crystal	space group	system	measured	functional	remark	result
NiAuCu2Zn4	R-3m	neutral Zn vacancy (next to 3 Au, 4 Cu, 1 Ni and 6 Zn), 32-atom cell	-	PBEsol	-	density of states within about 0.4 eV of the Fermi energy 0.323 states/eV per atom
Co2NiAg	I4/mmm	Li substituting for Ag, 1 in 9	-	PBEsol	-	density of states within about 0.4 eV of the Fermi energy 1.243 states/eV per atom; spin polarization near the Fermi level -72.83 %; maximum spin magnetic moment on a single atom 1.748 Bohr magnetons
(101)-oriented tetragonal Ba$_3$Sr$_4$ surface	I4/mmm	14.2 Å thick layer	-	HSE06	-	computed bandgap 0.00 eV
Hf6AuAs2	P-62m	-	-	PBEsol	-	ΔH$_f$ -0.65 eV/atom
LaYO3	P-6m2	neutral Y-on-La antisite, 45-atom cell	-	r²SCAN	-	average nearest-neighbor outward relaxation at the defect site -0.100 Å; largest displacement of a host atom 0.100 Å
tetragonal Y$_2$TiNbSi$_2$	P$\bar{4}$m2	neutral Vac$_{\mathrm{Ti}}$, 24 atoms/cell	-	r²SCAN	doubtful: the cells may be in different spin or electronic states, so their differences needn't come from the stated change	spin polarization near the Fermi level 9.15 %; total spin moment m$_s$ of the cell 4.505 Bohr magnetons
(110)-oriented orthorhombic TiVO$_4$ surface	C222$_1$	4.6 Å thick layer	-	WC	-	maximum spin magnetic moment on a single atom 0.909 Bohr magnetons
monoclinic Co$_6$NiAgCu$_4$	Cm	-	-	BLYP	-	computed bandgap 0.00 eV
rhombohedral TaVMoC$_2$	R3m	neutral Va$_{\mathrm{Mo}}$, 35 atoms/cell	-	HSEsol	-	density of states within about 0.4 eV of the Fermi energy 0.398 states/eV per atom
In2Al5P2As5	Cm	Hg substituting for In (next to 4 As), 1 in 6	-	PBEsol	doubtful	energy of substitution 1.07 eV
cubic ScZrRh$_2$	Fm$\bar{3}$m	-	-	HSEsol	-	density of states within about 0.2 eV of the Fermi energy 0.643 states/eV per atom; average electron speed at the Fermi level 5.026 10⁵ m/s
Ti3Co2Cu3	P-62m	Ag substituting for Cu, 1 in 9	-	r²SCAN	-	density of states within about 0.4 eV of the Fermi energy 0.621 states/eV per atom
(11$\bar{2}$0)-oriented trigonal YSc$_2$S$_3$ surface	P$\bar{3}$m1	7.4 Å thick layer	-	r²SCAN	-	work function Φ 2.86 eV
(001)-oriented monoclinic GeO$_2$ surface	C2/m	19.6 Å thick layer	bulk GeO2 (rutile, P42/mnm): band gap 4.6 eV	HISS	-	computed E$_g$ (direct) 5.747 eV
(10$\bar{1}$1)-oriented D019 Fe$_3$Ge surface	P6$_3$/mmc	15.1 Å thick layer	-	PBEsol	-	magnetic moment 1.57 Bohr magnetons per atom
tetragonal Ru$_7$CuAl$_6$	P4/mmm	-	-	BEEF-vdW	doubtful: it includes the strain energy of another functional's geometry	ΔH$_f$ -0.49 eV/atom
rhombohedral Mg$_4$Ta$_3$MnN$_8$	R$\bar{3}$m	neutral Mn$_{\mathrm{Ta}}$, 32 atoms/cell	-	PBEsol	-	density of states within about 0.4 eV of the Fermi energy 0.325 states/eV per atom; spin polarization near the Fermi level -45.49 %; total spin moment m$_s$ of the cell 5.52 Bohr magnetons; maximum spin magnetic moment on a single atom 1.959 Bohr magnetons
(001)-oriented tetragonal Sc$_2$N surface	I4$_1$/amd	11.8 Å thick layer	-	SCAN+rVV10	-	work function Φ 2.90 eV
V3Fe4Ga	Pmmm	-	-	LDA	-	computed bandgap 0.00 eV
W2Mo2S3Te5	P3m1	-	-	SCAN	-	computed energy gap between occupied and unoccupied states 0.000 eV
tetragonal Y$_2$GaSi$_2$	P4/mbm	Cu$_{\mathrm{Ga}}$, site fraction 1/6	-	MS-PBEl	-	density of states within about 0.4 eV of the Fermi energy 0.346 states/eV per atom
(100)-oriented orthorhombic Cs$_2$RbMnO$_4$ surface	Imm2	9.4 Å thick layer	-	HISS	-	maximum spin magnetic moment on a single atom 1.713 Bohr magnetons
CrCo5	-	(100) film, about 7 Å thick ({110} on the underlying cubic axes), with Rh for the outermost Co	-	r²SCAN	doubtful	work function Φ 4.60 eV
TaNb2	Cmmm	-	-	SCAN+rVV10	-	density of states within about 0.2 eV of the Fermi energy 1.429 states/eV per atom